Computed values

Task: estimate the DFT-r2SCAN result for Ga$_2$Au$_7$Ag (I4/mmm).
Answer: absorption cross section per unit volume of a small sphere in water from 400 to 700 nm 26 μm²/μm³ and absorption cross section per unit volume of a small sphere in water from 700 to 1350 nm 1.2 μm²/μm³